DFT results

Within r²SCAN, the (010) surface of Mg8In7RuF40 (space group C2) is found to have a surface energy σ of 0.48 J/m².